Computed values

GGA-PBEsol run on CrIr₆Ru (P4/mmm, #123) (remark: not the ground state) finished: net spin moment = 0.0 Bohr magnetons per atom
MN15-L run on AlFe₂Hf (Fm3̄m, #225), +2% uniaxial strain along [110] finished: net spin moment = 1.1 Bohr magnetons per atom
LDA run on CrInTe₄ (P2/m, #10) finished: net spin moment = 0.0 Bohr magnetons per atom
r²SCAN run on FeInY (C2/m, #12), at 4 GPa finished: net spin moment = 0.4 Bohr magnetons per atom
LDA run on BaCrS₂ (P4/nmm, #129), +3% biaxial strain in the (001) plane finished: net spin moment = 1.0 Bohr magnetons per atom
HSE06 run on Ni₃PdPt₄ (I4/mmm, #139), +0.5% biaxial strain in the (110) plane finished: net spin moment = 0.6 Bohr magnetons per atom
GGA-PBEsol run on MnPdS₂ (R3̄m, #166) finished: net spin moment = 0.5 Bohr magnetons per atom
LDA run on Ba₃HfMnO₉Ti (P3m1, #156) finished: net spin moment = 0.2 Bohr magnetons per atom
MN15-L run on CrRh₃ (Pm3̄m, #221) (remark: doubtful) finished: net spin moment = 0.5 Bohr magnetons per atom
r2SCAN+rVV10 run on NiC2N2SeS (Cm), spins up-up-down finished: net spin moment = 0.1 Bohr magnetons per atom
B1WC run on Br₄MnRb₂ (Fmmm, #69), +2% uniaxial strain along [001] finished: net spin moment = 0.0 Bohr magnetons per atom
WC run on MoO₄Tl (Cmmm, #65) finished: net spin moment = 0.1 Bohr magnetons per atom